Within WC, ScInN2 (R-3m) (remark: doubtful: it includes the strain energy of another functional's geometry) is found to have a ΔHf of -1.1 eV atom⁻¹.
ordered NiS₀.₅Se₀.₅ (P4mm) was studied in DFT-LDA (remark: doubtful: it relaxed to a cell whose proportions differ from the given one's by over 8%), where its bulk elastic modulus equals 72 GPa.
Within PET-OMat-S (machine-learned potential), Mg₄Cu₄S₅Se₃ (R3m) (remark: without LO-TO splitting) is found to have a highest phonon wavenumber at q = 0 (without LO–TO splitting) of 367 cm^-1.
Sn₃Ge₄SeTe₆ (Cm) was studied in PET-MAD-S 1.6 (machine-learned potential) (remark: without LO-TO splitting), where its highest phonon wavenumber at q = 0 (without LO–TO splitting) equals 179 cm^-1.
Mo₆PtAl (Pm3̄) (-3% [110] uniaxial strain) was studied in EAM (force field), where its volume per atom equals 16 Å³ per atom.
Within MACE-MPA-0 (machine-learned potential), SnGe₄Si (P3m1) ((112̄0)-plane biaxial strain: -0.75%) (remark: without LO-TO splitting) is found to have a highest phonon wavenumber at q = 0 (without LO–TO splitting) of 330 cm^-1.
Hf₂TiCN₂ (Imm2) was studied in PET-OMat-S (machine-learned potential), where its ΔHf equals -1.5 eV atom⁻¹.
Ba₄PbSn₅O₁₅ (P4/mmm) (sheared by +6.75% between the [100] and [001] axes) was studied in PBE0@PBE, where its theoretical direct band gap equals 3.597 eV.
Within CHGNet 0.3.0 (machine-learned potential), fluorite-type PtSn₂ is found to have a bulk elastic modulus of 94 GPa.
Within DFT-LDA, α-alane (AlH₃) (-2% [0001] uniaxial strain) (remark: without LO-TO splitting) is found to have a highest phonon wavenumber at q = 0 (without LO–TO splitting) of 1893 cm^-1.
Within GLLB-SC, alpha-quartz-type CO₂ (pressurized to 5 GPa) is found to have an average electron effective mass of 1.24 m₀.
AuCuSn₂ (P3̄m1) was studied in PET-OMAD-S (machine-learned potential) (remark: without LO-TO splitting), where its highest phonon wavenumber at q = 0 (without LO–TO splitting) equals 209 cm^-1.
Y2TaNbO8 (C222) was studied in DFT (PBE), where its theoretical direct band gap equals 2.148 eV.
Within DFT (PBEsol), ZrTe₂ (P3̄m1) is found to have a density of electronic states g(E) within roughly 0.2 eV on either side of the Fermi level of 0.342 states/eV per atom and a ⟨vF⟩ of 5.419 10⁵ m/s.
Within PET-OMat-S (machine-learned potential), NbMoCo₆ (P6̄m2) (-2.25% [0001] uniaxial strain) is found to have a volume per atom of 12 Å³ per atom.
Within PBE+D3(BJ), Bi2SbTe3 (P3m1) (remark: doubtful: the gap is so narrow that the bands may be crossed or inverted) is found to have a theoretical band-gap energy of 0.1 eV.